Compound  Space group  Functional  DOS within ~0.2 eV of EF [states/eV per atom]  Hill-averaged shear modulus GH [GPa]  Hill Young's modulus EH [GPa]
HfTaSi  #69  PBE  0.564  115.1  283.2